## Li2Hg(HF2)F4 (C2/m)
r2SCAN shifted to the HSE06 gap results
refractive index in the long-wavelength limit: 1.84
high-frequency relative permittivity: 3.40
refractive index at 589 nm: 2.54
double refraction at long wavelengths: 0.614
Δn at 589 nm: 1.621
direct absorption onset at α = 1 μm⁻¹: 2.31 eV

## CuPuF6 (P-1)
r2SCAN shifted to the HSE06 gap results
refractive index in the long-wavelength limit: 1.62
high-frequency relative permittivity: 2.62
refractive index at 589 nm: 1.66
double refraction at long wavelengths: 0.077
Δn at 589 nm: 0.088
Abbe value: 21

## Rb2ZnTe2 (Ibam)
r2SCAN+rVV10 shifted to the HSE06 gap results
refractive index in the long-wavelength limit: 2.19
high-frequency relative permittivity: 4.78
refractive index at 589 nm: 2.34
double refraction at long wavelengths: 0.114
Δn at 589 nm: 0.137
Abbe value: 9.8

## CaPtF5 (C2/c)
r2SCAN shifted to the HSE06 gap results
refractive index in the long-wavelength limit: 1.75
high-frequency relative permittivity: 3.06
refractive index at 589 nm: 1.91
double refraction at long wavelengths: 0.487
Δn at 589 nm: 0.842
direct absorption onset at α = 1 μm⁻¹: 3.05 eV

## Li2SrPbBr6 (R3)
r2SCAN+rVV10 shifted to the HSE06 gap results
refractive index in the long-wavelength limit: 1.94
high-frequency relative permittivity: 3.78
refractive index at 589 nm: 2.00
double refraction at long wavelengths: 0.038
Δn at 589 nm: 0.043
Abbe value: 22

## MgBeSi2As4 (I-4)
r2SCAN shifted to the HSE06 gap results
refractive index in the long-wavelength limit: 3.03
high-frequency relative permittivity: 9.17
refractive index at 589 nm: 3.44
double refraction at long wavelengths: 0.042
Δn at 589 nm: 0.092
direct absorption onset at α = 1 μm⁻¹: 2.29 eV

## CuNbO3 (P-1)
r2SCAN shifted to the HSE06 gap results
refractive index in the long-wavelength limit: 2.53
high-frequency relative permittivity: 6.39
refractive index at 589 nm: 2.87
double refraction at long wavelengths: 0.335
Δn at 589 nm: 0.685
direct absorption onset at α = 1 μm⁻¹: 2.55 eV

## Sr2InAlTe5 (Cmc21)
r2SCAN+rVV10 shifted to the HSE06 gap results
refractive index in the long-wavelength limit: 2.87
high-frequency relative permittivity: 8.23
refractive index at 589 nm: 3.19
double refraction at long wavelengths: 0.178
Δn at 589 nm: 0.502
direct absorption onset at α = 1 μm⁻¹: 1.57 eV

## Sr6AsP2N (P2_1/c)
r2SCAN+rVV10 shifted to the HSE06 gap results
refractive index in the long-wavelength limit: 2.65
high-frequency relative permittivity: 7.03
refractive index at 589 nm: 3.25
double refraction at long wavelengths: 0.066
Δn at 589 nm: 0.344
direct absorption onset at α = 1 μm⁻¹: 1.61 eV

## Cs2VOF4·H2O (C2/c)
r2SCAN+U shifted to the HSE06 gap results
refractive index in the long-wavelength limit: 1.57
high-frequency relative permittivity: 2.46
refractive index at 589 nm: 1.58
double refraction at long wavelengths: 0.122
Δn at 589 nm: 0.131
Abbe value: 62

## Sr2Mg3H10 (C2/m)
r2SCAN shifted to the HSE06 gap results
refractive index in the long-wavelength limit: 1.94
high-frequency relative permittivity: 3.76
refractive index at 589 nm: 2.01
double refraction at long wavelengths: 0.015
Δn at 589 nm: 0.018
Abbe value: 20

## RhSbTe (Pca2_1)
r2SCAN shifted to the HSE06 gap results
refractive index in the long-wavelength limit: 4.56
high-frequency relative permittivity: 20.8
refractive index at 589 nm: 5.72
double refraction at long wavelengths: 0.022
Δn at 589 nm: 0.151
direct absorption onset at α = 1 μm⁻¹: 0.99 eV

## C9H14EuN3O10S3 (P-1)
r2SCAN+rVV10 shifted to the HSE06 gap results
refractive index in the long-wavelength limit: 1.77
high-frequency relative permittivity: 3.13
refractive index at 589 nm: 2.02
double refraction at long wavelengths: 0.249
Δn at 589 nm: 0.527
direct absorption onset at α = 1 μm⁻¹: 2.13 eV

## Ba3CdTi2O8 (P-3m1)
r2SCAN shifted to the HSE06 gap results
refractive index in the long-wavelength limit: 1.94
high-frequency relative permittivity: 3.77
refractive index at 589 nm: 1.98
double refraction at long wavelengths: 0.094
Δn at 589 nm: 0.100
Abbe value: 36

## (H3O)2SnCl6·8H2O (P21/c)
r2SCAN+rVV10 shifted to the HSE06 gap results
refractive index in the long-wavelength limit: 1.60
high-frequency relative permittivity: 2.57
refractive index at 589 nm: 1.62
double refraction at long wavelengths: 0.015
Δn at 589 nm: 0.016
Abbe value: 44

## ordered ZrI2.5Cl0.5 (Amm2)
r2SCAN+rVV10 shifted to the HSE06 gap results
refractive index in the long-wavelength limit: 2.75
high-frequency relative permittivity: 7.59
double refraction at long wavelengths: 1.421
Δn at 589 nm: 1.331
direct absorption onset at α = 1 μm⁻¹: 1.02 eV
theoretical optical absorption onset relative to E_g: 0.30 eV

## Y2VO5 (P2_12_12_1)
r2SCAN+U shifted to the HSE06 gap results
refractive index in the long-wavelength limit: 2.06
high-frequency relative permittivity: 4.24
refractive index at 589 nm: 2.13
double refraction at long wavelengths: 0.135
Δn at 589 nm: 0.179
Abbe value: 17

## LiInO2 (I41/amd)
r2SCAN shifted to the HSE06 gap results
refractive index in the long-wavelength limit: 1.92
high-frequency relative permittivity: 3.68
refractive index at 589 nm: 1.96
double refraction at long wavelengths: 0.019
Δn at 589 nm: 0.022
Abbe value: 29

## C15H14ClN5O4 (C2/c)
r2SCAN+rVV10 shifted to the HSE06 gap results
refractive index in the long-wavelength limit: 1.86
high-frequency relative permittivity: 3.46
refractive index at 589 nm: 1.95
double refraction at long wavelengths: 0.498
Δn at 589 nm: 0.599
Abbe value: 12

## CuMg2V2O8 (P2_1/c)
r2SCAN shifted to the HSE06 gap results
refractive index in the long-wavelength limit: 2.02
high-frequency relative permittivity: 4.06
refractive index at 589 nm: 2.07
double refraction at long wavelengths: 0.135
Δn at 589 nm: 0.151
Abbe value: 28

## K3BiSe3 (P2_13)
r2SCAN+rVV10 shifted to the HSE06 gap results
refractive index in the long-wavelength limit: 2.25
high-frequency relative permittivity: 5.05
refractive index at 589 nm: 2.47
Abbe value: 5.9
direct absorption onset at α = 1 μm⁻¹: 2.88 eV
theoretical optical absorption onset relative to E_g: 0.01 eV

## NaTl2PaBr8 (P2/m)
r2SCAN+rVV10 shifted to the HSE06 gap results
refractive index in the long-wavelength limit: 1.98
high-frequency relative permittivity: 3.90
refractive index at 589 nm: 2.15
double refraction at long wavelengths: 0.124
Δn at 589 nm: 0.199
direct absorption onset at α = 1 μm⁻¹: 2.29 eV

## KAgRe2O8 (C2/m)
r2SCAN shifted to the HSE06 gap results
refractive index in the long-wavelength limit: 1.92
high-frequency relative permittivity: 3.68
refractive index at 589 nm: 1.97
double refraction at long wavelengths: 0.083
Δn at 589 nm: 0.099
Abbe value: 26

## Cs2TlIrI6 (Fm-3m)
r2SCAN shifted to the HSE06 gap + SOC results
refractive index in the long-wavelength limit: 2.47
high-frequency relative permittivity: 6.09
refractive index at 589 nm: 3.29
direct absorption onset at α = 1 μm⁻¹: 1.91 eV
theoretical optical absorption onset relative to E_g: 0.13 eV
direct absorption onset at α = 10 μm⁻¹: 2.22 eV